Simulation summary

Q: What does DD-PBE0 on HSE06 geometries give for the O-O pair (OC–OC) in 4H-silicon carbide (4H polytype, charge -1, spin 1/2, on the hexagonal site of C and the hexagonal site of C, about C1 symmetry, nucleus: O with 3 Si at 1.67 to 1.92 Å, part of the defect, 1.86 Å from the atom with the most spin)?
A: The ¹⁷O hyperfine coupling (Axx + Ayy + Azz)/3 is -8.25 MHz, the oxygen-17 anisotropic hyperfine constant b, defined by A∥ = a + 2b is -3.90 MHz, the nuclear quadrupole coupling constant of ¹⁷O is 3.79 MHz and the Voronoi spin population of the atom is 0.028 electrons.

Task: estimate the PBE0-D3(BJ)//ωB97X-D3(BJ) result for the gas-phase DEA reaction FeCl2(CO)4 + e⁻ → FeCl(CO)4 + Cl⁻ (remark: not checked against measurements).
Answer: thermochemical threshold at 0 K -1.12 eV

Task: estimate the RPBE on rescaled r²SCAN geometries result for a pair of substitutional aluminum (replacing iridium) and interstitial hydrogen atoms in Ir (iridium) (space group Fm-3m, no. 225) (108-site cell, d_pair = 4.30 Å, 1 host neighbor in common, CN(H–Ir) = 6) (remark: not checked against measurements).
Answer: binding energy of the complex (positive if association is favoured) 0.022 eV

Q: What does HSE06+rVV10 on r²SCAN+rVV10 geometries give for single manganese atom on free-standing graphene with a V6 hexavacancy (one ring) (remark: the same calculation in r2SCAN+rVV10 missed its lab check)?
A: The maximum binding energy over all sites, relative to the free atom (positive = bound) is 5.94 eV and the energy relative to an adatom on the pristine sheet at its deepest site is -5.91 eV.

Q: What does binary-encounter-Bethe (BEB) theory on Hartree-Fock orbitals with an ωB97M-V threshold give for gaseous Zn(OSiMe3) (name: (trimethylsiloxo)zinc) (remark: not checked against measurements)?
A: The total electron-impact ionization cross section at 70 eV is 16.0 Å², the total electron-impact ionization cross section at 100 eV is 15.7 Å², the total electron-impact ionization cross section at 200 eV is 12.7 Å², the total electron-impact ionization cross section at 500 eV is 7.74 Å² and the total electron-impact ionization cross section at 1000 eV is 4.80 Å².

Task: estimate the transition-state theory on rev-vdW-DF2//r²SCAN+rVV10 (no better than guessing on published processes) result for the initial uptake of SiH3Cl with no inhibitor on bare Si(100), with buckled dimers (p(2×2)) versus amorphous Al2O3 with 7.2 OH per nm² (precursor at 10 Pa) (remark: this method missed its lab check on sticking probabilities; first steps on ideal surfaces, not a film's selectivity; one patch of a glass that a learned potential made; the limits are for a further step that takes 1 s or no time; the slab has a lower form; this approach missed its lab check on selectivity; uptake on Al2O3 may be too high).
Answer: lower bound on log10 of the ratio of the uptake rate on bare Si to that on Al2O3 at 600 °C 0.5 and upper-bound log10 relative uptake rate on clean, unpassivated Si with respect to Al2O3 at 600 °C 1.7

Q: What does optB88-vdW//rev-vdW-DF2 give for CH3CH2CH3 adsorbed on Si-terminated hexagonal MoSi2(10-11) (remark: the same calculation in rev-vdW-DF2 missed its lab check)?
A: The adsorption energy, with more negative values meaning stronger binding is -0.41 eV and the reaction energy of formation from gaseous CH4 and gaseous H2 is 0.93 eV.

Task: estimate the r²SCAN + T-matrix and Boltzmann transport result for Mo on Al's site in α-Al2O3 (space group R-3c) (charge +3, no free-carrier scattering, 1e20 defects/cm³) (remark: this method missed its lab check on dopants that give free carriers).
Answer: mean inverse phonon lifetime at 2 THz from the defect mass difference alone 0.58 ns⁻¹, mean inverse phonon lifetime at 3 THz from the defect mass difference alone 4.5 ns⁻¹, mean inverse phonon lifetime at 4 THz from the defect mass difference alone 29 ns⁻¹, mean inverse phonon lifetime at 6 THz from the defect mass difference alone 210 ns⁻¹, mean inverse phonon lifetime at 8 THz from the defect mass difference alone 84 ns⁻¹ and mean inverse phonon lifetime at 12 THz from the defect mass difference alone 42 ns⁻¹